First-principles data

Formula  Case  Theory  Strain energy per atom [meV per atom]  Uniaxial stress (+ tensile, − compressive) [GPa]
TiO2(B)  +0.5% uniaxial strain along [010]  Buckingham (force field)  0.280  1.469